DFT results

* P substituting for Al at the Σ5 (310)[001] symmetric tilt grain boundary in CsCl-type IrAl, substituting on the most compressed Al site, one solute atom per 0.85 nm²: r2SCAN (remark: not checked against measurements) E_seg relative to a substitutional site in bulk IrAl (negative if bound) -1.45 eV